Calculated properties

crystal & space group & functional & remark & calculated band gap [eV] & measured \\
\hline
Ca3AlAs3 & Pnma & an optimally tuned hybrid with spin-orbit coupling & - & 1.56 & - \\
tetragonal BeSO$_{4}$ & I$\bar{4}$, No. 82 & HSE06 & - & 9.22 & - \\
rhombohedral Sn$_{2}$Rb$_{2}$O$_{3}$ & R$\bar{3}$m, No. 166 & HSE06 & - & 1.79 & - \\
monoclinic SnCdAsP & Cc, No. 9 & HSE06 & - & 0.67 & - \\
triclinic Ba$_{2}$CoSe$_{3}$O$_{9}$ & P$\bar{1}$, No. 2 & r²SCAN+U & - & 3.60 & - \\
orthorhombic Na$_{5}$AsSe$_{4}$Br$_{2}$ & Amm2, No. 38 & HSE06 & - & 2.18 & - \\
tetragonal InZn$_{2}$AgTe$_{4}$ & I$\bar{4}$, No. 82 & HSE06+D3 & - & 1.46 & - \\
rhombohedral Mg$_{3}$TeO$_{6}$ & R$\bar{3}$, No. 148 & DD-RSH-CAM with spin-orbit coupling & - & 7.32 & - \\
rhombohedral Y$_{2}$CTe & R$\bar{3}$m, No. 166 & HSE06 & - & 0.00 & - \\
orthorhombic Sc$_{3}$BO$_{6}$ & Cmc2$_{1}$, No. 36 & an optimally tuned hybrid & - & 6.58 & - \\
monoclinic AsS$_{2}$ & P2$_{1}$, No. 4 & HSE06 & - & 2.06 & - \\
HgIn2Se3 & R3m & HSE06 & without spin-orbit coupling & 0.07 & - \\
hexagonal CdSe & P6$_{3}$mc, No. 186 & HSE06 & - & 1.49 & CdSe (phase not stated): band gap = 1.74 eV (bulk, direct) \\
orthorhombic Co$_{3}$Lu$_{2}$B$_{6}$ & Cmmm, No. 65 & r2SCAN & - & 0.00 & - \\
gamma-Ge$_{3}$N$_{4}$ & Fd$\bar{3}$m, No. 227 & HSE06 with spin-orbit coupling & - & 3.44 & - \\
orthorhombic Zr$_{3}$SiN & Cmcm, No. 63 & r2SCAN & - & 0.00 & - \\
rhombohedral TbLi$_{3}$Te$_{3}$ & R$\bar{3}$, No. 148 & r2SCAN & 4f levels left out & 2.16 & - \\
cubic Rh$_{2}$MgS$_{4}$ & Fd$\bar{3}$m, No. 227 & HSE06 & - & 2.17 & - \\
monoclinic Al$_{2}$Si$_{2}$O$_{7}$ & C2/c, No. 15 & r2SCAN & - & 6.09 & - \\
monoclinic Al$_{2}$Ca$_{4}$Si$_{2}$O$_{11}$ & C2, No. 5 & HSE06 & - & 6.57 & - \\
cubic Ti$_{3}$Zn$_{2}$O$_{8}$ & P4$_{3}$32, No. 212 & HSE06 & - & 4.49 & - \\
hexagonal YGaO3 & P63cm & HSE06 & - & 4.71 & - \\
triclinic Ga$_{3}$FeCs$_{4}$S$_{8}$ & P1, No. 1 & HSE06 & - & 3.01 & - \\
In2AlN3 & P63mc & HSEsol & - & 1.60 & - \\